Compound	Method	Remark	Migration barrier of interstitial C [eV]
C diffusion in the Cu bulk	rev-vdW-DF2	the same calculation in r2SCAN missed its lab check	1.08